DFT results

We ran LDA on Sc4NO3 (Pm-3m) and found that its volume is 10.6 Å³ per atom.

We ran r²SCAN on CsNbCl6 (R-3m) and found that its volume is 32.2 Å³ per atom.